Computed values

When the reaction O-Ta(NMe2)3(OH)* + H2O → O-Ta(NMe2)2(OH)2* + HNMe2 (co-reactant's ligand exchange; following O-H* + Ta(NMe2)5 → O-Ta(NMe2)4* + HNMe2 and then O-Ta(NMe2)4* + H2O → O-Ta(NMe2)3(OH)* + HNMe2; the grafted Ta is bonded to one O of the surface) on α-cristobalite SiO2(101) with 4.9 single silanols per nm² (1.63 nm² cell) is calculated with r2SCAN+rVV10, the position of the slab's highest filled level on the vacuum scale prior to the reaction step is -5.35 eV, the energy of the slab's lowest unoccupied state relative to the vacuum level before reaction is -1.40 eV and the surface-normal dipole of the simulation cell at the TS minus that of the surface before reaction (positive outwards) is -0.18 e Å. When the reaction F* + H* → HF(g) (recombinative desorption) at two neighbouring top atoms (Si-F and Si-H) on otherwise H-covered 4H-SiC(0001) (0.98 nm² cell) is calculated with r2SCAN+rVV10 (remark: its k-points omit Γ, so the gap may be too wide), the position of the slab's highest filled level on the vacuum scale prior to the reaction step is -6.36 eV, the energy of the slab's lowest unoccupied state relative to the vacuum level before reaction is -3.21 eV, the position of the slab's highest filled level on the vacuum scale following the reaction and release of any volatile product is -5.28 eV and the lowest unoccupied orbital energy of the slab on the vacuum scale after the step, once any gaseous product has left is -3.63 eV. We ran r2SCAN+rVV10 on the reaction Si-N-H* + WF6 → Si-N-WF5* + HF (next cycle's ligand exchange; following N-H* + SiCl4 → N-SiCl3* + HCl and then N-SiCl3* + NH3 → N-SiCl2(NH2)* + HCl and then N-SiCl2(NH2)* + NH3 → N-SiCl(NH2)2* + HCl and then N-SiCl(NH2)2* + NH3 → N-Si(NH2)3* + HCl; the grafted Si is bonded to one NH of the surface) on NH2/NH-terminated β-Si3N4(0001) (6.0 and 6.0 nm⁻², respectively) (1.50 nm² cell) and found that its position of the slab's highest filled level on the vacuum scale following the reaction and release of any volatile product is -5.15 eV, its lowest unoccupied orbital energy of the slab on the vacuum scale after the step, once any gaseous product has left is -3.72 eV and its μ_after − μ_before for the surface in this step (per cell, outward component, without any gaseous product) is -0.68 e Å. We ran r2SCAN+rVV10 on the reaction O-H* + SnMe(NMe2)3 → O-SnMe(NMe2)2* + HNMe2 (first ligand exchange) on hydroxylated α-Al2O3(0001), with 15.3 bridging OH per nm² (1.37 nm² cell) (remark: other bonds change too) and found that its position of the slab's highest filled level on the vacuum scale following the reaction and release of any volatile product is -4.84 eV, its lowest unoccupied orbital energy of the slab on the vacuum scale after the step, once any gaseous product has left is -0.65 eV and its μ_after − μ_before for the surface in this step (per cell, outward component, without any gaseous product) is 0.27 e Å. We ran r2SCAN+rVV10 on the etch step (*Ge)GeH2F + HCl(g) → *GeH + GeH2ClF(g) (HCl breaking the last Ge-Ge back bond) on H-covered Ge(111) with one adatom bound to each topmost Ge (1.25 nm² cell) (remark: its k-points omit Γ, so the gap may be too wide) and found that its vacuum-referenced highest occupied eigenvalue of the slab prior to the step is -4.82 eV, its slab LUMO energy vs. vacuum before the reaction step is -3.34 eV and its highest occupied eigenvalue of the reacted slab, referenced to the vacuum level, with no gas-phase products present is -4.69 eV. When the reaction Si-H* + SiH3(NMe2) → Si-SiH3* + HNMe2 (ligand exchange on a hydrogen-ended surface) on Si(100)-(2×1), with one H on each dimer atom (1.18 nm² cell) is calculated with r2SCAN+rVV10 (remark: its k-points omit Γ, so the gap may be too wide), the position of the slab's highest filled level on the vacuum scale prior to the reaction step is -5.25 eV, the energy of the slab's lowest unoccupied state relative to the vacuum level before reaction is -3.56 eV and the position of the slab's highest filled level on the vacuum scale following the reaction and release of any volatile product is -5.27 eV.